Q: What does r²SCAN+D3(BJ) give for niobium substituting for tantalum (site 1 of 3) in Ta5 Ti5 W2 in C2/m (1 in 15)?
A: The electronic density of states near the Fermi level (within about 0.4 eV) is 1.256 states/eV per atom.

Q: What does EAM (force field) give for a (010)-oriented surface of Ag5 Au7 in C2/m (4.3 Å film)?
A: The γ_surf is 1.24 J/m2.

Q: What does GGA-PBEsol give for Al1 As3 In2 in P-3m1 (remark: doubtful)?
A: The electronic density of states near the Fermi level (within about 0.4 eV) is 0.452 states/eV per atom.

Q: What does r²SCAN give for a (001)-oriented surface of lacunar spinel V4GaSe8 in F-43m (10.0 Å film) (remark: doubtful: the cells may differ in a second way, such as a distortion that only some of them made, so their differences needn't come from the stated change)?
A: The γ_surf is 0.15 J/m2.

Q: What does HSE give for a (10-10)-oriented surface of C2 Mo1 V1 in P-3m1 (7.4 Å film) (remark: doubtful: it includes the strain energy of another functional's geometry)?
A: The γ_surf is 2.14 J/m2.

Task: estimate the HSE result for molybdenum substituting for vanadium in Cr3Si-type V3Pt (1 in 24).
Answer: energy of substitution 0.68 eV

Task: estimate the r²SCAN+rVV10 result for the (010) surface of TaW4Mo in P21/m (8.9 Å film).
Answer: electronic density of states near the Fermi level (within about 0.2 eV) 0.652 states/eV per atom

Task: estimate the TM result for a (010)-oriented film of Rh5 V1 (about 11 Å thick).
Answer: calculated Eg 0.00 eV

Q: What does optB88-vdW give for a neutral Rh vacancy (11-fold site) in ScRh6As4 in P-6m2 (33-atom cell, from the pure elements) (remark: doubtful: it includes the strain energy of another functional's geometry)?
A: The formation energy is 0.47 eV.

Task: estimate the r²SCAN result for a (100)-oriented surface of Hg5 Mn2 in P4/mbm (4.9 Å film).
Answer: γ_surf 0.54 J/m2

Task: estimate the r²SCAN-L result for a neutral molybdenum-site vacancy (site 2 of 5) in ordered W0.75Mo1.25N in Pmm2 (24-atom cell).
Answer: electronic density of states near the Fermi level (within about 0.4 eV) 0.556 states/eV per atom

Task: estimate the HSE result for a (10-11)-oriented surface of α-quartz germania (3.4 Å film).
Answer: ionization energy 7.86 eV

Q: What does SevenNet-l3i5 (machine-learned potential) give for Ag1 Cu4 Ni3 in Pmm2?
A: The formation enthalpy is 0.09 eV/atom.

Task: estimate the HSE result for Nb substituting for Ti (next to 8 Al and 4 Ti) in Ti3InAl2 in P4/mmm (1 in 12).
Answer: energy of substitution 0.07 eV

Task: estimate the HISS result for the (010) surface of MgIn3Sn2 in Cmmm (7.1 Å film) (remark: doubtful: it includes the strain energy of another functional's geometry).
Answer: γ_surf 0.36 J/m2

Task: estimate the r²SCAN result for a (11-20)-oriented surface of Al3 As2 Ga1 P2 in P3m1 (9.8 Å film).
Answer: E_vac − E_CBM 3.80 eV

Q: What does GGA-PBEsol give for an ultrathin sheet of Cr1 Hf1 S2 Te2 in P2/m (2 layers)?
A: The calculated Eg is 0.00 eV.

Q: What does WC give for Zr6RuBi2 in P31m?
A: The electronic density of states near the Fermi level (within about 0.4 eV) is 0.944 states/eV per atom.

Q: What does MACE-MPA-0 (machine-learned potential) give for N1 O3 Sr2 Ta1 in Cmcm?
A: The volume is 15.1 Å³ per atom.

Task: estimate the r²SCAN result for a neutral zinc-site vacancy (5-fold site) in Ge4 Pt1 Sr2 Zn3 in P-4m2 (30-atom cell).
Answer: electronic density of states near the Fermi level (within about 0.4 eV) 0.364 states/eV per atom

Q: What does r²SCAN give for a neutral selenium-site vacancy (site 3 of 3) in Co1 Cr2 S1 Se3 in P1 (28-atom cell)?
A: The electronic density of states near the Fermi level (within about 0.4 eV) is 0.381 states/eV per atom, the spin polarization P close to the Fermi level is -3.16 %, the total spin magnetic moment of the cell is 1.114 μ_B and the largest local spin magnetic moment μ_spin is 3.240 μ_B.

Q: What does HSE give for Cu1 Mg1 Si2 Sr1 Zn1 in C2/m?
A: The volume is 19.3 Å³ per atom.

Task: estimate the r²SCAN result for a neutral Sb vacancy in Ni9Si2Sb in P4/mmm (48-atom cell).
Answer: average outward breathing displacement of the defect's nearest neighbours -0.065 Å and max. displacement of host atoms 0.102 Å

Task: estimate the r²SCAN result for antimony substituting for germanium (site 1 of 5) in Ge5 Si7 in Pm (1 in 10).
Answer: energy of substitution 1.14 eV

Q: What does HSE give for Cr substituting for Zr in cubic BaZrO3 in Pm-3m (1 in 8)?
A: The calculated HOMO-LUMO energy gap ΔEHL is 2.068 eV, the total spin magnetic moment of the cell is 2 μ_B and the largest local spin magnetic moment μ_spin is 2.028 μ_B.

Q: What does GGA-PBEsol give for Au1 Ni1 Zn3 in P21/m?
A: The formation enthalpy is -0.18 eV/atom.

Task: estimate the HSE result for a neutral N vacancy (site 4 of 5) in Hf3TiN4 in C2/m (48-atom cell).
Answer: electronic density of states near the Fermi level (within about 0.4 eV) 0.284 states/eV per atom

Q: What does GGA-PBEsol give for a (11-20)-oriented surface of Ba4 In1 Zn2 in R-3m (8.6 Å film)?
A: The calculated Eg is 0.00 eV.

Task: estimate the HSE result for a neutral iridium antisite on the aluminum site in Al3 Ir1 Ta2 in P63/mmc (36-atom cell, from the pure elements) (remark: doubtful: it includes the strain energy of another functional's geometry).
Answer: formation energy -0.31 eV

Task: estimate the LDA result for Ti5Te in Cmmm.
Answer: calculated Eg 0.00 eV

Task: estimate the HSE result for the (110) surface of Fe4Rh5Zn in P4/mmm (8.4 Å film) (remark: doubtful: it includes the strain energy of another functional's geometry).
Answer: γ_surf 2.13 J/m2

Q: What does r²SCAN give for Cl substituting for C in YRu2Zn2C in P4/mmm (1 in 4)?
A: The electronic density of states near the Fermi level (within about 0.4 eV) is 0.410 states/eV per atom.